First-principles data

amorphous InGaZnO4 of low density (5.53 g/cm³), O atom (bonded to 1 Ga and 3 Zn; 3.59 Å from the defect) at an O vacancy holding one H (charge -1; as H on metal; the missing O was bonded to 1 Ga and 2 Zn; nearest metals Zn at 1.8 Å, Zn at 2.5 Å, Ga at 2.7 Å, Zn at 3.4 Å and Ga at 3.8 Å) / HSE06 on r2SCAN geometries (remark: such values missed their lab check; a learned potential made the glass; metals trap two of the electrons, and in HSE06 such forms are almost never as stable as charge +1) / ¹⁷O quadrupolar coupling constant C_Q 1.90 MHz